[HSE06] chalcopyrite ZGP: computed direct gap Eg,dir = 2.093 eV, hole effective mass (harmonic mean over directions) = 0.256 m₀; vs experimental value: smallest direct gap = 2.37 eV (chalcopyrite, 298 K), hole mass = 0.5 m_e (260 to 430 K, transport)
[r2SCAN] Ag3CuRu2 (Amm2): average DOS within approximately ±0.2 eV of the Fermi level = 0.654 states/eV per atom, spin polarization ratio near the Fermi energy = -50.33 %, maximum local spin moment = 1.864 Bohr magnetons